According to r2SCAN+D4, Bi(HSeO$_3$)(SeO$_3$) (Cmc2$_1$) has a crystal density of 4.61 g/cc and an E$_{hull}$ (compound itself excluded from the hull) of 46 meV atom⁻¹. At the r2SCAN+rVV10 level, CuInSe2 (C2/c) shows a crystal density of 5.63 g/cc, an E$_{hull}$ (compound itself excluded from the hull) of 81 meV atom⁻¹ and a crystal binding energy relative to isolated atoms of 3.50 eV/atom. In experiments on CuInSe2 (I-42d), the density is 5.75 g/cm³ and the cohesive energy is 3.239 eV per atom (mass spectrometry).